First-principles data

oxidation of the Si-Si bond in the SiGeSn cluster model Si(SiH₃)(SnH₃)(OH)-SiH₃ by aqueous H₂O₂, stepwise oxidative pathway, 1 M etchant, 3 added explicit waters / LC-ωPBE-D3(BJ)/SMD//B3LYP-D4 (remark: this method missed its lab check; the change with temperature is unreliable) / log₁₀(k_TST/s⁻¹) per bond (80 °C, [etchant] = 1 M): -9.3
SiH2I2 adsorbed on Si-terminated MnP-type RhSi(011) (axes b < a < c) precovered with 8.2 I per nm², 1.58 nm² cell / optB88-vdW//rev-vdW-DF2 (remark: the same calculation in rev-vdW-DF2 missed its lab check on clean surfaces) / ΔE_ads (negative for stable adsorption): -0.67 eV
calcium oxide (space group Fm3̄m, no. 225), decohesion between adjacent (211) planes / r2SCAN (remark: this method missed its lab check; leaves out plastic flow and lattice trapping) / ideal brittle (Griffith) fracture toughness under mode I loading: 0.85 MPa m^0.5
ZrSiO4 (space group I41/amd), La on Zr's site next to interstitial H, charge +1, spin 1/2, about C1 symmetry, nucleus: O with 1 Si at 1.60 Å, 1 Zr at 2.19 Å and 1 La at 2.40 Å, 2.6 Å from the atom with the most spin / HSE06 (remark: this charge is never the stable one) / ¹⁷O principal hyperfine coupling constant (smallest in magnitude): 4.74 MHz / oxygen-17 hyperfine interaction tensor eigenvalue with the middle absolute value: 5.01 MHz / largest-magnitude principal value of the ¹⁷O hyperfine tensor: -14.4 MHz / core correction A_1c to the ¹⁷O Fermi-contact hyperfine coupling: 5.21 MHz
an extra Ni atom in organosilicate glass (SiCOH) with one methyl group to three Si, charge +1, Fermi level at mid-gap, mean over cells' lowest sites / PBEsol on r²SCAN geometries (remark: not checked against measurements; the glass is a bond-switching model) / solution energy relative to bulk Ni: 3.20 eV / solution energy relative to an isolated Ni atom: -2.26 eV
a-In-Zn-O (cation ratio In:Zn = 1:2), In atom (bonded to 6 O at 2.09 to 2.41 Å), quenched structure 4, no defects / LAK on r²SCAN geometries (remark: such values missed their lab check, which had only other elements; a learned potential made the glass) / ¹¹⁵In C_Q: 329 MHz
aqueous cleavage of the Si-N bond of Si(OPO(OH)2)(OH)2-NHSiH3 (a cluster model of nitride in phosphoric acid) by F⁻ with NH4⁺, 1 M pre-complexed etchant, +3 explicit H2O, associative route / ωB97M-V/SMD//B3LYP-D4 (remark: this method missed its lab check; a deeper minimum may come first, from which it would be higher; ωB97M-V's Si-N barriers are far below those from measured etch rates) / Gibbs free energy of activation ΔG‡ at 25 °C for the greatest climb from the reactants or any previously reached minimum: 37.1 kJ/mol / common logarithm of the transition-state theory (TST) rate per bond per second with 1 molar pre-associated etchant at 25 °C: 6.3
SiO₂(101) (α-cristobalite, 4.9 single silanols/nm²), reaction B-O-H* + InMe3 → B-O-InMe2* + CH4 (next cycle's ligand exchange; following O-H* + BCl3 → O-BCl2* + HCl and then O-BCl2* + H2O → O-BCl(OH)* + HCl and then O-BCl(OH)* + H2O → O-B(OH)2* + HCl; the grafted B is bonded to one O of the surface), 1.63 nm² surface cell / HSE06-D3(BJ)//r²SCAN+rVV10 (remark: r2SCAN+rVV10 missed its lab check on barriers; other bonds change too) / back-reaction barrier from the surface-bound products: 1.56 eV
magnesium oxide, Sc_Mg–V_Mg center, charge 0, spin 1/2, about Cs symmetry, nucleus: O with 5 Mg at 2.00 to 2.06 Å, 3.06 Å from the atom with the most spin, mean of 2 alike / HSE06 (remark: HSE06, which gave the structure, may spread the hole too far) / isotropic hyperfine interaction with the oxygen-17 nucleus: -3.44 MHz / anisotropic part b of the ¹⁷O hyperfine interaction (A∥ = a_iso + 2b): -5.46 MHz / oxygen-17 quadrupole coupling constant (QCC): 1.12 MHz / asymmetry parameter η: 0.45 / atomic spin population (Voronoi partitioning): 0.031 electrons / s-orbital spin population in the atom's PAW sphere: 0.001 electrons
the reaction Ru(PhEt)(chd)* → Ru(PhEt)* + chd* on Ru(10-15) precovered with 5.9 CO per nm², 1.69 nm² cell, PhEt: ethylbenzene, chd: 1,3-cyclohexadiene / harmonic transition-state theory on rev-vdW-DF2 (remark: this method missed its lab check on clean surfaces' barriers; the barrier may be far too high, as the path may not begin at the reactant's lowest pose; the barrier may be far too high, as the top wasn't joined to the reactant; no saddle, as the path falls straight to the products; may be too fast, as any rise to the separated fragments isn't counted) / log10 of the probability of reaction per impinging gas molecule at 300 °C, provided the layer does not block it: 0.0
HfS2 (P-3m1) with Ta on 2.08% of the Hf sites (3.1×10²⁰ cm⁻³), bulk layered crystal, periodic array of neutral dopants, at the undoped r2SCAN+rVV10 lattice, site symmetry -3m / r²SCAN+rVV10 (remark: not checked against measurements) / average bond length around Ta: 2.483 Å / magnitude of the Ta off-centring from the lattice site: 0.00 Å / spin magnetic moment per dopant atom: 0.81 μ_B / average nearest-neighbor distance of the replaced atom in the undoped crystal: 2.539 Å
amorphous In-Zn oxide (In:Zn = 5:1), O atom (bonded to 3 In and 1 Zn; 2.91 Å from the defect) at an O vacancy holding one H (charge -1; as H on metal; the missing O was bonded to 4 In; nearest metals In at 1.7 Å, In at 2.4 Å, In at 2.4 Å, In at 2.8 Å and Zn at 3.4 Å) / HSE06 on r²SCAN geometries (remark: such values missed their lab check; a learned potential made the glass; metals trap two of the electrons, and in HSE06 such forms are almost never as stable as charge +1) / ¹⁷O QCC (C_Q): -2.34 MHz